{"formula": "YGaO3", "sg": "P4mm", "xc": "DD-RSH-CAM", "calculated direct band gap [eV]": 6.433}